Calculated properties

SnWS4 in R3m by LDA => mean atomic volume 19 Å³/atom
ordered Na0.5Li0.5InTe2 in I-4, No. 82 by mBEEF => computed lowest direct band-gap energy E_dir 1.870 eV
ZrNiZnAl in P-3m1, No. 164 by HSE06 => computed Eg 0.0 eV
HfTaSe4 in C2/m, No. 12 by HSE06+D3(BJ) => computed Eg 0.0 eV